Calculated properties

compound, method, remark, activation barrier with respect to the separately adsorbed reactants [eV]
reaction of adsorbed cyclo[CH(O)CHCHCHCHCH] with adsorbed O to adsorbed cyclo[CCHCHCH(O)CHCH] and OH on Ir(100), rev-vdW-DF2, "this method missed its lab check; the barrier may be too low, as DFT didn't follow the whole path; a lower minimum lies just before the saddle", 1.27